Task: estimate the r2SCAN+rVV10 result for a surface Ru atom (bonded to 2 H and 9 Ru; level with the adsorbate-free surface's top heavy atom; one of 3 alike) beside reacted HfCp(NMe2)3 (turned into C11H24HfN3 (with H from the slab, with no bond to the surface)) on Ru(0001), with a full layer of H in fcc hollows (coverage 0.99 per nm²) (remark: other products may be lower).
Answer: ruthenium–hydrogen bond length 1.88 Å, length of the shortest ruthenium–ruthenium bond 2.59 Å and max. Ru-Ru bond distance 2.73 Å

Q: What does r2SCAN+rVV10 give for a surface Ru atom (bonded to H, 6 Al and 4 Ru, and to Si of the adsorbate; 0.2 Å above the adsorbate-free surface's top heavy atom) beside intact adsorbed SiH3 on bare RuAl(110) surface (coverage 1.00 per nm²) (remark: partly dissociated, with a bond stretched by over 18%; at best metastable, as a reacted form is lower)?
A: The ruthenium–hydrogen bond length is 1.69 Å, the shortest Ru–Al bond is 2.56 Å, the length of the longest ruthenium–aluminum bond is 2.69 Å, the length of the shortest ruthenium–ruthenium bond is 2.99 Å, the max. Ru-Ru bond distance is 3.15 Å and the surface–adsorbate Ru–Si bond length is 2.65 Å.